Computed values

crystal	space group	case	method	remark	result
GaAl₃N₃As	Pm	-0.8% [100] uniaxial strain	MS-PBEl	-	calculated Eg 0.00 eV
ordered YAl₀.₅Ga₀.₅O₂S	I4mm	-	BEEF-vdW	-	E_form -2.61 eV per atom
LaAuSb	P3m1	-	GGA-PBEsol	-	Debye temperature (elastic) 232.6 K
Cd₃Sn₂Te₅	C2/m	-	DFT-LDA	-	lowest zone-centre optic mode frequency (negative when imaginary) 40.36 cm-1
wolframite-type indium orthotantalate	-	-	RS-DDH	-	calculated Eg 5.85 eV
wurtzite-derived zinc silicon nitride	-	[001]–[100] shear strain: +5.4%	r²SCAN	-	calculated Eg 3.80 eV
HfSe	P6₃/mmc	in the TiSe lattice	GGA-PBEsol	-	density of electronic states g(E) within roughly 0.2 eV on either side of the Fermi level 0.339 states/eV per atom; average Fermi velocity 4.574 10⁵ m/s
Zr₄InO₂Se	P-6m2	-	r²SCAN+rVV10	-	density of electronic states g(E) within roughly 0.2 eV on either side of the Fermi level 0.617 states/eV per atom
ordered Cs₁.₅Li₁.₅Bi	R-3m	-	r²SCAN+D3(BJ)-ATM	-	E_form -0.57 eV per atom
Cd₃SnSe₄	I-42m	-1% [100] uniaxial strain	HSE	without LO-TO splitting	highest phonon wavenumber at q = 0 (without LO–TO splitting) 171 cm-1
TiSi₄C₅	P3m1	-	GGA-PBEsol	-	V/N 10.8 Å3/atom
ScInGaAl	Pmmm	-	HSE	-	K0 76 GPa
Cu₂GaBTe₄	I-4	+1% [100] uniaxial strain, lateral dimensions fixed	r²SCAN	-	mean nearest-neighbor separation 2.422 Å; shortest Ga nearest-neighbour distance 2.638 Å; maximum distance from Ga to its first-shell neighbors 2.639 Å
ordered GaAs₀.₅Sb₀.₅	P3m1	+2.4% [11-20] uniaxial strain	GGA-PBEsol	-	strain energy Es 3.795 meV atom⁻¹; stress along the uniaxial loading direction (positive for tension) 2.031 GPa
LiAgAl₂Se₃Te	P1	-	r²SCAN	-	V/N 25.4 Å3/atom
Sn5SSe3Te	R3m	-	r²SCAN	-	a 4.262 Å; cell length c 53.84 Å; density ρ 5.825 g/cm³; mean nearest-neighbor separation 2.894 Å
Mg₃GeSe₄	I-42m	in the Mg₃SnSe₄ lattice	rMS-RPBEl	-	calculated lowest direct band-gap energy E_dir 2.240 eV
MnCoPtNi	Pmmm	biaxially strained by +1.5% in the (001) plane	GGA-PBEsol	-	magnetic moment 1.11 μ_B/atom
Ag₂CdTiS₂Se₂	Fmm2	-	r²SCAN	-	mh* (harmonic average over directions) 0.906 m_0
K3Tl2InI6	Cm	-	DD-r²SCANH	-	calculated Eg 4.23 eV
HfPbS₃Te	P3m1	-	vdW-DF2	-	density of electronic states g(E) within roughly 0.2 eV on either side of the Fermi level 0.513 states/eV per atom
VAu5	P2/m	-0.75% biaxial strain in the (001) plane	HSE	-	calculated Eg 0.00 eV
MgCu₂SiS₂Se₂	C2	-	WC	-	mh* (harmonic average over directions) 0.464 m_0
CsCl-type MnPd	-	biaxially strained by +1% in the (110) plane	r²SCAN+rVV10	not the ground state	magnetic moment 2.29 μ_B/atom
ordered Zr₂Sn₀.₇₅Ge₀.₂₅	P422	-	HSE	-	density of electronic states g(E) within roughly 0.4 eV on either side of the Fermi level 0.359 states/eV per atom; GH 79.19 GPa; aggregate Young's modulus Y (VRH) 192.8 GPa; c11 200.7 GPa; c12 71.35 GPa; c13 62.37 GPa
LuSbO₄	P2/c	-	RS-DDH	-	calculated lowest direct band-gap energy E_dir 4.986 eV
TiAuZn₄	P6/mmm	in the ZrAuZn₄ lattice	r²SCAN	-	(ρλ)_c 9.372 10⁻¹⁶ Ω m²
YLuPAsO₈	I-4m2	-	r²SCAN	-	density ρ 5.611 g/cm³; mean nearest-neighbor separation 1.724 Å; a 6.932 Å; cell length c 6.131 Å; average distance from the P site to its 4 nearest neighbors 1.545 Å
VB₂F₈	C2/m	-	r²SCAN+D3(BJ)	-	V/N 11.8 Å3/atom
Nb₂AuC	R-3m	biaxially strained by +1% in the (10-10) plane	GGA-PBEsol	without LO-TO splitting	highest phonon wavenumber at q = 0 (without LO–TO splitting) 669 cm-1
BaSrB₂Se₅	P1	-	HSE	-	calculated Eg 2.93 eV
BaSrSi4	C2221	-	PBE0	doubtful: it includes the strain energy of another functional's geometry	ΔE_mix vs. P4332 BaSi₂ and P4332 SrSi₂ 2.133 meV atom⁻¹